* double perovskite Sr2InReO6: hybrid DFT (HSE06) ΔH_f -2.19 eV per atom